Computed values

formula, case, method, remark, result
"hydroxylated wurtzite ZnO(0001), with 5.6 bridging OH per nm²", "ordered monolayer of the aminosilane C14H16F17NSi (O-H* + R-SiMe2(NMe2) → O-SiMe2R* + HNMe2, R = 1H,1H,2H,2H-perfluorodecyl), molecules packed at 2.77 per nm², 1 to a cell", BEEF-vdW on rev-vdW-DF2 geometries, this kind of calculation missed its lab check; the polar slab has an unscreened field; such changes were mostly too negative, "change in work function on coating (the step in the vacuum level, with no band bending) 1.86 eV"
clean (100) facet of ZrN, "ordered monolayer of the carboxylic acid C11H5F17O2 (R-COOH → RCOO* + ½ H2, R = 1H,1H,2H,2H-perfluorodecyl), molecules packed at 3.82 per nm², 2 to a cell", rev-vdW-DF2, this kind of calculation missed its lab check; such changes were mostly too negative, change in work function on coating 2.12 eV